Simulation summary

r2SCAN+rVV10 predicts that a surface O atom (bonded to Si, and to Mo of the adsorbate; 0.4 Å below the adsorbate-free surface's top heavy atom) beside the adsorbed product of the step O-MoCl4* + AlHMe2 → O-MoHCl3* + AlMe2Cl (earlier: MoCl5 binds at O-H and loses Cl as HCl) on OH-terminated α-cristobalite SiO₂(101) bearing 4.9 single Si–OH groups per square nanometer (coverage 0.61 per nm²) (remark: the product may have lower forms) has a length of the O–Si bond of 1.67 Å and a r(O_surf–Mo_ads) of 1.79 Å.